Computed values

crystal  system  theory  remark  log10 of the forward rate coefficient in s⁻¹ at 200 °C  log10 of the forward rate coefficient in s⁻¹ at 300 °C  log10 of the forward rate coefficient in s⁻¹ at 400 °C  log10(k_rev/s⁻¹) at 300 °C, per site at unit coverages
CH3N(CH2)NH2* dissociation into CH3NCH2* and NH2* on Mo(110)  -  harmonic transition-state theory on rev-vdW-DF2  this method missed its lab check on barriers  10.4  10.9  11.3  -10.8
surface reaction CH3NHCCH2_ads → CH2CNHCH2_ads + H_ads on single-crystal Ru(0001)  -  harmonic transition-state theory on r2SCAN+rVV10//rev-vdW-DF2  the same calculation in rev-vdW-DF2 missed its lab check on barriers  6.9  7.9  8.6  5.0
cyclo[CH(O)CHCH2CHCHCH]* + * → cyclo[CH(O)CHCHCHCHCH]* + H* over Ir(111)  -  harmonic transition-state theory on optB88-vdW//rev-vdW-DF2  the same calculation in rev-vdW-DF2 missed its lab check on barriers  7.0  8.2  9.0  5.0
the reaction HCOOH* → HCOO* + H* on Rh(111) precovered with 4.0 CH3C per nm²  1.01 nm² cell  harmonic transition-state theory on optB88-vdW//rev-vdW-DF2  the same calculation in rev-vdW-DF2 missed its lab check on clean surfaces' barriers  11.9  12.1  12.3  6.4
CH3C(CH2)NCHC(ads) → CH3C(CH)NCHC(ads) + H(ads) on Si-terminated CoSi2(111)  -  harmonic transition-state theory on optB88-vdW//rev-vdW-DF2  the same calculation in rev-vdW-DF2 missed its lab check on barriers  11.4  11.7  12.0  7.4
surface reaction SiBr2N(CH3)2(a) → SiBrN(CH3)2(a) + Br(a) on the Si termination of TiSi(210) (unit cell axes b < c < a)  -  harmonic transition-state theory on r2SCAN+rVV10//rev-vdW-DF2  the same calculation in rev-vdW-DF2 missed its lab check on barriers  12.2  12.3  12.3  11.1